Computed values

Task: estimate the r2SCAN molecular dynamics result for one impact of a neutral 50 eV Ar atom on bare (100) face of Si0.5Ge0.5 reconstructed into a p(2×2) pattern of tilted dimers (normal incidence, impact line 0.80 Å from a top Ge atom and 1.81 Å from another Ge atom 1.5 Å below the top, slab at 0 K) (remark: one trajectory, not a mean).
Answer: largest depth attained by Ar along the inward normal from the uppermost host atom (negative above it) 0.72 Å, distance of closest approach between the projectile and any Ge atom 1.40 Å, distance of closest approach between the projectile and any Si atom 1.57 Å, maximum recoil energy of any Si target atom 13.60 eV and maximum recoil energy of any Ge target atom 22.53 eV

Task: estimate the r2SCAN molecular dynamics result for one impact of a neutral 35 eV Ar atom on freestanding 1L h-BN (incident along the normal, aimed at a point 0.1 Å from the highest B atom, on a line that passes 0.10 Å from B at the top and 1.38 Å from N at the top, slab at 0 K) (remark: one trajectory, not a mean).
Answer: largest depth attained by Ar along the inward normal from the uppermost host atom (negative above it) -0.60 Å, distance of closest approach between the projectile and any B atom 1.31 Å, distance of closest approach between the projectile and any N atom 1.89 Å, maximum recoil energy of any B target atom 9.66 eV and maximum recoil energy of any N target atom 4.54 eV

Task: estimate the r2SCAN molecular dynamics result for one impact of a neutral 50 eV Ar atom on amorphous SiO2 bearing F, in a rearranged configuration (incident at 30° from the normal, on a line that passes 1.22 Å from F at the top and 0.88 Å from O 3.1 Å below the top, slab at 0 K) (remark: one trajectory, not a mean; a learned potential made the glass).
Answer: largest depth attained by Ar along the inward normal from the uppermost host atom (negative above it) 2.38 Å, distance of closest approach between the projectile and any F atom 1.59 Å, distance of closest approach between the projectile and any O atom 1.78 Å, distance of closest approach between the projectile and any Si atom 1.65 Å, maximum recoil energy of any O target atom 5.84 eV and maximum recoil energy of any Si target atom 6.44 eV